compound & symmetry & system & theory & strain normal to the (0001) plane [%] \\
\hline
LaIrSbO6 & P312 & -1.5% biaxial strain in the (0001) plane & r²SCAN & 1.956 \\